Simulation summary

With r2SCAN+rVV10, we obtain for LiCrSi2O6 (C2/c) (spins ferromagnetic) an E_f of -2.8 eV atom⁻¹. Calculations on YTi2NbO8 (I-4) with LDA yield an E_f of -3.5 eV atom⁻¹. Calculations on Ti2W2VN5 (I4mm) with PBEsol yield an E_f of -1.0 eV atom⁻¹. With PBE, we obtain for cubic strontium magnesium tungstate an E_f of -2.7 eV atom⁻¹. Calculations on Bi2GeSnTe5 (Cm) with r²SCAN (remark: doubtful: it includes the strain energy of another functional's geometry) yield an E_f of -0.2 eV atom⁻¹. Calculations on La4FeRu3Si4 (I-42m) with PW91 (remark: doubtful: it includes the strain energy of another functional's geometry) yield an E_f of -0.7 eV atom⁻¹. Calculations on AsBiSe2Te (R3m) with PBE+D3(BJ) yield an E_f of -0.2 eV atom⁻¹. Calculations on Mg3MnO6Zn2 (P3m1) (ordered P3m1 structure with 12% unlike-atom pairs) with PBE (remark: doubtful: it includes the strain energy of another functional's geometry) yield an E_f of -2.0 eV atom⁻¹. With PBEsol, we obtain for Pb6SiO8 (P63mc) an E_f of -1.5 eV atom⁻¹. With PET-MAD-S 1.6 (machine-learned potential), we obtain for AlGeHSr (P3m1) an E_f of -0.6 eV atom⁻¹. With r²SCAN, we obtain for Li3TaSe2Te2 (F-43m) (remark: doubtful: it includes the strain energy of another functional's geometry) an E_f of -1.0 eV atom⁻¹. Calculations on Ga2Mg2O5 (P21/m) with SevenNet-l3i5+D3(BJ) (machine-learned potential) yield an E_f of -2.3 eV atom⁻¹.